| formula | case | theory | remark | result |
|---|---|---|---|---|
| Ru(0001) (clean surface) | C atom (bonded to H and 2 O) of intact adsorbed HCOOH, coverage 0.99 per nm² | PBEsol ΔSCF on r2SCAN+rVV10 geometries | at best metastable, as a reacted form is lower | Fermi-referenced C 1s XPS binding energy calibrated to a single measured peak 287.28 eV |
| 2×1-reconstructed Si(100) slab with both atoms of every dimer singly H-terminated | C atom (in C4F5; bonded to 2 F and C; 3.4 Å above the adsorbate-free surface's top heavy atom) of reacted hexafluorobutadiene (split into C4F5 (on Si) and F (on Si)), coverage 0.85 per nm² | HSE06 ΔSCF on r2SCAN+rVV10 geometries | its lab check passed, but had no case like this; other products may be lower; less sure, as electrons probably drifted into a level that the hole pulls down | C 1s XPS binding energy referred to the vacuum level of the surface before adsorption and calibrated to a single measured peak 293.90 eV |
| SiO2(101) (α-cristobalite, single SiOH: 4.9 nm⁻²) | C atom (in C2H6GaO3; bonded to 3 H and Ga) of the adsorbed product of the step O-GaMe2* + O3 → O-GaMe(CH2-OOOH)* (earlier: GaMe3 binds at O-H and loses Me as CH4), coverage 0.61 per nm² | PBEsol ΔSCF on r2SCAN+rVV10 geometries | its lab check passed, but had no case like this; the product may have lower forms | C 1s XPS binding energy referred to the vacuum level of the surface before adsorption and calibrated to a single measured peak 289.50 eV |
| W(110) (clean surface) | C atom (bonded to H and 2 C, and to 2 W of the surface; C-C 1.49 to 1.50 Å, C-surface W 2.23 to 2.48 Å; one of 2 alike) of intact adsorbed RuCp2, coverage 0.88 per nm² | r2SCAN ΔSCF on r2SCAN+rVV10 geometries | its lab check passed, but had no case like this; partly dissociated, with a bond stretched by over 18% | Fermi-referenced C 1s XPS binding energy calibrated to a single measured peak 284.26 eV |
| adsorbate-free CoSi2(111) cut to expose an intact Si-Co-Si sandwich layer | C atom (bonded to 2 H, O and C; one of 4 alike) of intact adsorbed Si(OEt)4, coverage 0.91 per nm² | PBEsol ΔSCF on r2SCAN+rVV10 geometries | its lab check passed, but had no case like this | Fermi-referenced C 1s XPS binding energy calibrated to a single measured peak 286.36 eV |
| bare (110) face of RuAl | C atom (in C2H5S; bonded to 2 H, C and S) of reacted EtSH (split into C2H5S (on Ru) and H (on Ru)), coverage 1.00 per nm² | PBEsol ΔSCF on r2SCAN+rVV10 geometries | its lab check passed, but had no case like this; other products may be lower | Fermi-referenced C 1s XPS binding energy calibrated to a single measured peak 284.55 eV |
| bare β-Si3N4(0001) | C atom (in C3H8Si; bonded to 2 H and Si, and to Si of the surface) of reacted SiMe3Cl (split into C3H8Si (on N and Si), H (on N) and Cl (on Si)), coverage 0.67 per nm² | PBEsol ΔSCF on r2SCAN+rVV10 geometries | its lab check passed, but had no case like this; the surface is metastable, as it has a lower form; other products may be lower | C 1s XPS binding energy referred to the vacuum level of the surface before adsorption and calibrated to a single measured peak 288.98 eV |
| pristine (-111) facet of m-HfO2 | C atom (bonded to 2 H and 2 C; one of 2 alike) of intact adsorbed Ru(EtCp)2, coverage 0.76 per nm² | r2SCAN ΔSCF on r2SCAN+rVV10 geometries | its lab check passed, but had no case like this | C 1s XPS binding energy referred to the vacuum level of the surface before adsorption and calibrated to a single measured peak 290.42 eV |